Calculated properties

At the r²SCAN level, Mg_Ti substitutional defect in amorphous Ti38B25N37 (mean over sites) (remark: not checked against measurements; a learned potential made the glass; some hops don't start from their lowest state; sites were chosen for an easy hop of the host's atom) shows an energy gained on bringing a Ti vacancy from far away to a neighbouring site of 0.20 eV, a vacancy exchange barrier with a neighboring Ti vacancy of 0.29 eV and an excess activation energy of vacancy-mediated hopping over Ti's own (hop barrier difference less vacancy binding) of -1.32 eV.